Calculations on a stepped Cu(100) surface with a single Fe adatom at a close-packed step with RPBE yield a step attachment energy at the ascending step edge, relative to the terrace (negative if bound to the step) of -0.418 eV.
Calculations on one Ru adatom at the triangular-microfaceted B step of the Au(111) surface with DFT-PBEsol (remark: the adatom is metastable, as it's lower once it enters or rearranges the surface) yield a step attachment energy at the ascending step edge, relative to the terrace (negative if bound to the step) of -1.105 eV.
With DFT-PBEsol, we obtain for a single Al adatom at an A step (with a square microfacet), with Sb in every second site of its edge, of Al(111) (remark: the adatom is metastable, as it's lower once it enters or rearranges the surface; the added element's arrangement is assumed) a step attachment energy at the ascending step edge, relative to the terrace (negative if bound to the step) of -0.519 eV.
Calculations on a single Cu adatom at a close-packed step of Pd(100) with RPBE (remark: the slab's magnetism may be an artefact) yield a step attachment energy at the ascending step edge, relative to the terrace (negative if bound to the step) of -0.248 eV.
With r2SCAN+rVV10, we obtain for one Au adatom at the triangular-microfaceted B step of the Ru(0001) surface (remark: the program warned about an electronic state; the slab's magnetism may be an artefact) a step attachment energy at the ascending step edge, relative to the terrace (negative if bound to the step) of -0.538 eV.
Calculations on a stepped Pt(100) surface with a single Bi adatom at a close-packed step with r2SCAN+rVV10 (remark: the program warned about an electronic state) yield a step attachment energy at the ascending step edge, relative to the terrace (negative if bound to the step) of 0.032 eV.
Calculations on one Rh adatom at the A step of Os(0001), the step with a square microfacet with r2SCAN+rVV10 yield a step attachment energy at the ascending step edge, relative to the terrace (negative if bound to the step) of -1.382 eV.